cubic yttrium sesquioxide (space group Ia-3), germanium substitutional on yttrium neighboring an oxygen vacancy, charge 0, spin 1/2, on the Y site with 6 O at a mean 2.28 Å, about C1 symmetry, nucleus: O with 3 Y at 2.14 to 2.23 Å, 3.0 Å from the atom with the most spin by r2SCAN on HSE06 geometries (remark: this charge is never the stable one) => CQ(¹⁷O) -1.68 MHz, net unpaired spin inside the atomic Voronoi polyhedron 0.053 electrons
α-aluminum(III) oxide (space group R-3c), cobalt interstitial, charge 0, spin 1/2, about C1 symmetry, nucleus: O with 4 Al at 1.89 to 2.00 Å, 2.37 Å from the atom with the most spin by r2SCAN on HSE06 geometries (remark: this charge is never the stable one) => CQ(¹⁷O) 1.56 MHz, net unpaired spin inside the atomic Voronoi polyhedron 0.025 electrons
HfO2 (space group Pca21), Ti on Hf's site next to interstitial O, charge +1, spin 1/2, about C1 symmetry, nucleus: O with 1 O at 1.31 Å, 1 Ti at 2.16 Å and 1 Hf at 2.22 Å, part of the defect and with the most spin by DD-PBE0 on HSE06 geometries (remark: this charge is never the stable one; the electron may be partly the host's own; the sign means little, as η is near 1) => CQ(¹⁷O) -12.6 MHz
ordered Hf0.5Zr0.5O2 (space group Pc), scandium substitutional on hafnium, polar orthorhombic phase, Hf and Zr in alternate (001) planes, charge +1, spin 1, about C1 symmetry, nucleus: O with 2 Zr at 2.06 to 2.14 Å and 1 Hf at 2.15 Å, 2.68 Å from the atom with the most spin by r2SCAN on HSE06 geometries (remark: a lower, rearranged state exists) => CQ(¹⁷O) 0.78 MHz, net unpaired spin inside the atomic Voronoi polyhedron 0.061 electrons
m-zirconium(IV) oxide, vanadium substitutional on zirconium, charge -2, spin 3/2, about C1 symmetry, nucleus: O with 3 Zr at 2.11 to 2.21 Å and 1 V at 2.21 Å, 2.21 Å from the atom with the most spin by r2SCAN on HSE06 geometries => CQ(¹⁷O) -0.98 MHz, net unpaired spin inside the atomic Voronoi polyhedron 0.031 electrons
hexagonal La2O3 (space group P-3m1), F on O's site next to a vacancy of O, charge -3, spin 1, on the O site with 6 La at a mean 2.73 Å and the O site with 4 La at a mean 2.39 Å, about C1 symmetry, nucleus: O with 4 La at 2.36 to 2.45 Å, 5.97 Å from the atom with the most spin by PBEsol on HSE06 geometries (remark: the ground state is unsure; the sign means little, as η is near 1) => CQ(¹⁷O) 0.40 MHz
β-gallium sesquioxide (space group C2/m), aluminum substitutional on gallium neighboring an iron substitutional on gallium, charge 0, spin 5/2, on the Ga site with 6 O at a mean 2.00 Å and the Ga site with 6 O at a mean 2.00 Å, about C1 symmetry, nucleus: O with 1 Ga at 1.84 Å, 1 Al at 1.89 Å and 1 Fe at 1.96 Å, 1.96 Å from the atom with the most spin by r2SCAN on HSE06 geometries => CQ(¹⁷O) 3.67 MHz, net unpaired spin inside the atomic Voronoi polyhedron 0.159 electrons